DFT results

When a neutral O vacancy (6-fold site) in HgBa2CuO4 in P4/mmm (32-atom cell) is calculated with DFT (PBEsol), the mean radial shift ⟨Δr⟩ of the defect's first neighbours (negative if inward) is -0.036 angstrom and the maximum host-atom displacement Δr_max is 0.144 angstrom.

We ran DFT (PBEsol) on a neutral C-site vacancy in wurtzite SiC (36-atom cell) and found that its mean radial shift ⟨Δr⟩ of the defect's first neighbours (negative if inward) is -0.025 angstrom and its maximum host-atom displacement Δr_max is 0.036 angstrom.

We ran DFT (PBEsol) on a neutral Zn vacancy (site 1 of 3) in MgZn3O4 in Cm (under -2.4% of biaxial strain in the (11-20) plane, 32-atom cell) and found that its mean radial shift ⟨Δr⟩ of the defect's first neighbours (negative if inward) is 0.206 angstrom and its maximum host-atom displacement Δr_max is 0.489 angstrom.

We ran DFT (PBEsol) on a neutral Ge-site vacancy in GeSi3C3Sn in P3m1 (under -1.5% of biaxial strain in the (0001) plane (on the ordered crystal's own axes), 32-atom cell) and found that its mean radial shift ⟨Δr⟩ of the defect's first neighbours (negative if inward) is -0.402 angstrom and its maximum host-atom displacement Δr_max is 0.459 angstrom.

When neutral antisite Pd on the Bi sublattice in PdBi in P63/mmc (32-atom cell) is calculated with DFT (PBEsol), the mean radial shift ⟨Δr⟩ of the defect's first neighbours (negative if inward) is -0.080 angstrom and the maximum host-atom displacement Δr_max is 0.089 angstrom.

We ran DFT (PBE) on a neutral Zn-site vacancy (site 1 of 4) in Zn2MgO3 in P1 (24-atom cell) and found that its mean radial shift ⟨Δr⟩ of the defect's first neighbours (negative if inward) is 0.194 angstrom and its maximum host-atom displacement Δr_max is 0.209 angstrom.

We ran PBE+D3(BJ) on a neutral Sb-site vacancy (next to 2 Se and 4 Te) in ordered Sb2Se1.5Te1.5 in P-1 (30-atom cell) and found that its mean radial shift ⟨Δr⟩ of the defect's first neighbours (negative if inward) is 0.004 angstrom and its maximum host-atom displacement Δr_max is 0.363 angstrom.

When neutral antisite Si on the Nb sublattice in NbSiC2 in P63mc (32-atom cell) is calculated with DFT (r2SCAN), the mean radial shift ⟨Δr⟩ of the defect's first neighbours (negative if inward) is -0.169 angstrom and the maximum host-atom displacement Δr_max is 0.201 angstrom.

When a neutral Si-site vacancy in Al2LaBaSi2 in P6/mmm (36-atom cell) is calculated with DFT (PBEsol), the mean radial shift ⟨Δr⟩ of the defect's first neighbours (negative if inward) is 0.123 angstrom and the maximum host-atom displacement Δr_max is 0.135 angstrom.

We ran rVV10 on neutral antisite Pb on the Te sublattice (3-fold site) in rucklidgeite (Bi2PbTe4) (28-atom cell) and found that its mean radial shift ⟨Δr⟩ of the defect's first neighbours (negative if inward) is -0.070 angstrom and its maximum host-atom displacement Δr_max is 0.119 angstrom.

We ran DFT (r2SCAN) on neutral antisite Zn on the Hf sublattice in C15 Zn2Hf in Fd-3m (24-atom cell) and found that its mean radial shift ⟨Δr⟩ of the defect's first neighbours (negative if inward) is 0.003 angstrom and its maximum host-atom displacement Δr_max is 0.129 angstrom.

We ran DFT (PBE) on a neutral O-site vacancy (4-fold site) in monoclinic ZrO2 in P21/c (24-atom cell) and found that its mean radial shift ⟨Δr⟩ of the defect's first neighbours (negative if inward) is 0.004 angstrom and its maximum host-atom displacement Δr_max is 0.073 angstrom.

We ran DFT (LDA) on a neutral Ir vacancy in TiIrO4 in Cmmm (24-atom cell) and found that its mean radial shift ⟨Δr⟩ of the defect's first neighbours (negative if inward) is 0.171 angstrom and its maximum host-atom displacement Δr_max is 0.254 angstrom.

We ran DFT (PBEsol) on a neutral P vacancy in In3P2As in P-3m1 (24-atom cell) and found that its mean radial shift ⟨Δr⟩ of the defect's first neighbours (negative if inward) is 0.114 angstrom and its maximum host-atom displacement Δr_max is 0.124 angstrom.

We ran DFT (PBE) on a neutral Ge-site vacancy (site 1 of 2) in ordered Ge0.5Si0.5O2 in Cc (24-atom cell) and found that its mean radial shift ⟨Δr⟩ of the defect's first neighbours (negative if inward) is -0.266 angstrom and its maximum host-atom displacement Δr_max is 0.576 angstrom.

When a neutral Cr-site vacancy in CrSi2 in P6422 (27-atom cell) is calculated with DFT (PBEsol), the mean radial shift ⟨Δr⟩ of the defect's first neighbours (negative if inward) is -0.032 angstrom and the maximum host-atom displacement Δr_max is 0.079 angstrom.

We ran DFT (r2SCAN) on a neutral Mo-site vacancy in γ-MoC in P-6m2 (36-atom cell) and found that its mean radial shift ⟨Δr⟩ of the defect's first neighbours (negative if inward) is 0.109 angstrom and its maximum host-atom displacement Δr_max is 0.132 angstrom.

When a neutral Te-site vacancy in ordered SnS1.5Te0.5 in R-3m (24-atom cell) is calculated with DFT (PBEsol), the mean radial shift ⟨Δr⟩ of the defect's first neighbours (negative if inward) is 0.079 angstrom and the maximum host-atom displacement Δr_max is 0.478 angstrom.

We ran DFT (PBEsol) on a neutral Sn vacancy in GeSnSSe in R3m (28-atom cell) and found that its mean radial shift ⟨Δr⟩ of the defect's first neighbours (negative if inward) is 0.080 angstrom and its maximum host-atom displacement Δr_max is 0.180 angstrom.

We ran DFT (PBEsol) on a neutral Ge-on-Zr antisite in Zr2GeSiO8 in P-4m2 (24-atom cell) and found that its mean radial shift ⟨Δr⟩ of the defect's first neighbours (negative if inward) is -0.163 angstrom and its maximum host-atom displacement Δr_max is 0.170 angstrom.

When a neutral Nb-site vacancy in WNbC2 in P-6m2 (32-atom cell) is calculated with DFT (r2SCAN), the mean radial shift ⟨Δr⟩ of the defect's first neighbours (negative if inward) is 0.012 angstrom and the maximum host-atom displacement Δr_max is 0.158 angstrom.

When a neutral Na-site vacancy in NaNCO in R3m (52-atom cell) is calculated with DFT (r2SCAN), the mean radial shift ⟨Δr⟩ of the defect's first neighbours (negative if inward) is 0.348 angstrom and the maximum host-atom displacement Δr_max is 0.465 angstrom.

When a neutral P-site vacancy (next to 1 Ga and 3 In) in CuPt-ordered In0.5Ga0.5P in R3m (28-atom cell) is calculated with DFT (PBEsol), the mean radial shift ⟨Δr⟩ of the defect's first neighbours (negative if inward) is -0.228 angstrom and the maximum host-atom displacement Δr_max is 0.457 angstrom.

We ran DFT (PBEsol) on a neutral Pb-on-Nb antisite in BaPbNb2O6 in Fm-3m (30-atom cell) and found that its mean radial shift ⟨Δr⟩ of the defect's first neighbours (negative if inward) is 0.232 angstrom and its maximum host-atom displacement Δr_max is 0.886 angstrom.